DFT results

| Formula | Space group | Functional | Remark | E_mix (ref. HfZrPtS₆ and HfZrPtTe₆, both Cm) [meV atom⁻¹] |
|---|---|---|---|---|
| HfZrPtTe5S | Cm | BLYP | doubtful: it includes the strain energy of another functional's geometry | 35.78 |
| monoclinic HfZrPtTeS₅ | Cm | vdW-DF-cx | doubtful: it includes the strain energy of another functional's geometry | 10.88 |
| HfZrPtTe4S2 | Cm | vdW-DF-cx | doubtful: it includes the strain energy of another functional's geometry | 103.1 |